Pu2SOF2 [I222] | PBEsol | D_calc: 9.595 g/cm3 | average nearest-neighbour interatomic distance: 2.430 Å | cell parameter a: 5.802 Å | length of lattice vector b: 5.870 Å | c lattice constant: 11.67 Å
KCdCrBr6 [P312] | PBEsol | D_calc: 3.928 g/cm3 | average nearest-neighbour interatomic distance: 2.609 Å | cell parameter a: 6.828 Å | c lattice constant: 7.151 Å | average distance from the K site to its 6 nearest neighbors: 3.279 Å
UAgP2 [I4/mmm] | PBEsol | D_calc: 9.796 g/cm3 | average nearest-neighbour interatomic distance: 2.704 Å | cell parameter a: 3.832 Å | c lattice constant: 18.83 Å | average distance from the Ag site to its 8 nearest neighbors: 2.701 Å
Sc3SiSe2 [C2/m], Immm ordering | r2SCAN | D_calc: 4.316 g/cm3 | average nearest-neighbour interatomic distance: 2.694 Å